DFT results

| Formula | Space group | Case | Method | Dimensionless figure of merit at 900 K, optimized over hole concentration, with the phonon thermal conductivity scaled from 300 K |
|---|---|---|---|---|
| rutile ZnF2 | P42/mnm | temperature: 300 | derived from AMSET without the carriers' screening of phonons (r2SCAN's bands fitted to HSE06's, with spin-orbit coupling), and from the phonons' Boltzmann equation (r2SCAN) | 0.18 |
| Ba3Al2Sb4 | Pnnm | temperature: 300 | derived from AMSET without the carriers' screening of phonons (r2SCAN's bands fitted to HSE06's, with spin-orbit coupling), and from the phonons' Boltzmann equation (r2SCAN) | 0.59 |
| NaMgBi | P4/nmm | temperature: 300 | derived from AMSET without the carriers' screening of phonons (r2SCAN's bands fitted to HSE06's, with spin-orbit coupling), and from the phonons' Boltzmann equation (r2SCAN+rVV10) | 0.83 |
| half-Heusler ZrCoBi | - | - | derived from AMSET without the carriers' screening of phonons (r2SCAN's bands fitted to HSE06's, with spin-orbit coupling), and from the phonons' Boltzmann equation (r2SCAN) | 0.61 |
| La<sub>3</sub>Au<sub>3</sub>Bi<sub>3</sub>As | R3c | temperature: 300 | derived from AMSET without the carriers' screening of phonons (r2SCAN's bands fitted to HSE06's, with spin-orbit coupling), and from the phonons' Boltzmann equation (r2SCAN) | 2.53 |
| BaMg2Bi2 | P-3m1 | temperature: 300 | derived from AMSET without the carriers' screening of phonons (r2SCAN's bands fitted to HSE06's, with spin-orbit coupling), and from the phonons' Boltzmann equation (r2SCAN) | 0.53 |
| Bi<sub>2</sub>SeS<sub>2</sub> | R3m | - | derived from AMSET without the carriers' screening of phonons (r2SCAN's bands fitted to HSE06's, with spin-orbit coupling), and from the phonons' Boltzmann equation (r2SCAN+rVV10) | 0.74 |